crystal & symmetry & case & method & lowest zone-center optical phonon frequency (negative if imaginary) [cm^-1] \\
\hline
γ′-Co$_{3}$Ta & - & +2.4% biaxial strain in the (111) plane & PBEsol & 157.9 \\
mercury(II) cyanamide & P2$_{1}$/c, No. 14 & -1.2% uniaxial strain along [001] & r²SCAN+rVV10 & 30.97 \\